{"compound": "interstitial N at the coincidence interface of NiAl(110) with bcc Ta(110)", "system": "1 solute per 0.70 nm², 2:3 surface unit cell match, twist angle 0°, Ta strain 0.1% and 0.1%", "method": "DFT-r2SCAN", "remark": "not checked against measurements; an idealized interface, with no sites tried inside the Ta; the conductor would break within itself first", "free-surface segregation energy (interstitial, bulk NiAl reference, solute on the NiAl fracture face, negative = binding) [eV]": -1.80}
{"compound": "interstitial carbon at the coincidence boundary between NiAl(110) and the Ta-terminated (0001) surface of WC-type TaN", "system": "1 solute per 1.51 nm², 13:20 surface unit cell match, twist angle 16.1°, TaN strain 1.5% and -0.6%", "method": "DFT-r2SCAN", "remark": "not checked against measurements; an idealized interface, with no sites tried inside the TaN; a lower, rearranged form isn't counted; the host has moments that may be an artifact; the conductor would break within itself first", "interstitial-solute segregation energy to the TaN fracture surface from bulk NiAl (negative for favorable segregation) [eV]": -3.63}
{"compound": "O in an interstitial site at the commensurate NiAl(110)/3C-SiC(111) interface with Si termination on the SiC side", "system": "1 solute per 1.16 nm², 10:14 surface unit cell match, twist angle 10.9°, SiC strain 1.4% and -0.6%", "method": "DFT-r2SCAN", "remark": "not checked against measurements; an idealized interface, with no sites tried inside the SiC; includes a transfer of charge that parted faces wouldn't have", "interstitial-solute segregation energy to the SiC fracture surface from bulk NiAl (negative for favorable segregation) [eV]": -3.36}
{"compound": "interstitial C at the coincidence interface of NiAl(110) with two sheets of graphene", "system": "one solute atom per 1.04 nm², matched at 9:20 surface cells, rotated by 30°, graphene strained by 0.8% and -1.2%", "method": "r2SCAN+rVV10", "remark": "not checked against measurements; an idealized interface, with no sites tried inside the graphene; may not be fully relaxed", "free-surface segregation energy (interstitial, bulk NiAl reference, solute on the NiAl fracture face, negative = binding) [eV]": -2.12}